Calculated properties

HSE06+D3(BJ) predicts that VNbO₄ [P2₁] has a net magnetic moment of 0.33 μB/atom.

DFT (PBE) gives Ti₂NiSi [I4̄m2] (with the lattice vectors of Mn₂NiSi) a net magnetic moment of 0.00 μB/atom.

PBE+U gives KNa₂Co₂O₄ [Fdd2] a net magnetic moment of 0.11 μB/atom.

DFT (PBEsol) predicts that CoPdNi [P3m1] has a net magnetic moment of 0.92 μB/atom.

RPBE predicts that Li3FeN2 [Ibam] (+3.6% shear strain between [001] and [100]) has a net magnetic moment of 0.17 μB/atom.

WC predicts that MnS [P63/mmc] (+2.25% shear strain between [1-100] and [0001]) has a net magnetic moment of 0.00 μB/atom.

PW91 predicts that VTaO4 [Cmmm] has a net magnetic moment of 0.33 μB/atom.

DFT (r2SCAN) predicts that Rb2MnV4O13 [I4mm] has a net magnetic moment of 0.15 μB/atom.